DFT results

Compound & Space group & System & Theory & Energy of formation [eV] \\
\hline
Co3PdNi3 & R3 & neutral Pd-on-Co antisite, 28-atom cell, from the pure elements & r2SCAN & 0.10 \\
Mo$_{8}$Ru & I4/mmm & neutral molybdenum vacancy (next to 6 Mo and 2 Ru), 27-atom cell, Ru-rich & r2SCAN & 2.13 \\